Task: estimate the DFT (PBEsol) result for the (11-20) surface of ScCuIn (P63/mmc) (4.5 Å film).
Answer: vacuum work function 4.21 eV

Q: What does MS-PBEl give for the (100) surface of SrRu2GeAs (I4mm) (4.2 Å film)?
A: The vacuum work function is 3.82 eV.

Q: What does r2SCAN+SOC give for a (100)-oriented surface of tetragonal BaPdSiGe₂ (I4mm) (thickness t = 9.0 Å)?
A: The vacuum work function is 3.62 eV.

Task: estimate the hybrid DFT (HSE06) result for a (0001)-oriented surface of rhombohedral Ti₃Nb₂Al₂ (R3̄m) (thickness t = 13.3 Å).
Answer: vacuum work function 3.05 eV

Q: What does r2SCAN+SOC give for a (112̄0)-oriented surface of hexagonal Y₂PTe (P6₃/mmc) (thickness t = 4.1 Å)?
A: The vacuum work function is 3.47 eV.

Q: What does r2SCAN+SOC give for a (100)-oriented surface of monoclinic Sr₂InSn (P2₁/m) (thickness t = 12.5 Å)?
A: The vacuum work function is 3.05 eV.

Task: estimate the DFT (LDA) result for a (0001) thin film of Ca (≈13 Å thick, Ca → Cd substitution at the outermost Ca sites).
Answer: vacuum work function 3.80 eV

Task: estimate the r2SCAN+SOC result for a (010)-oriented surface of monoclinic La₂ZnSi (P2₁/m) (thickness t = 8.2 Å).
Answer: vacuum work function 2.59 eV